Simulation summary

1. wurtzite AlN with Ge on 18.8% of the cation sites and compensating vacancies on 6.25% of the cation sites, stress-free, one quasi-random Al36Ge9N48 cell, lowest unconstrained path found for polarization reversal in 48 formula units: HSE06 on r2SCAN+rVV10 geometries calculated VBM–CBM gap (at the transition state) 3.80 eV